First-principles data

When an O atom (bonded to 2 In and 1 Ga at 1.91 to 2.06 Å) in low-density a-InGaZnO4 model with ρ = 5.53 g·cm⁻³ (non-defective cell, melt-quench realization 2) is calculated with r²SCAN with semicore states (remark: such values missed their lab check; a learned potential made the glass), the ¹⁷O quadrupole coupling C_Q (eQV_zz/h) is 5.41 MHz.